{"formula": "TiCoCuIr", "sg": "F-43m", "xc": "DFT-PBEsol", "magnetic moment [μB per atom]": 0.24}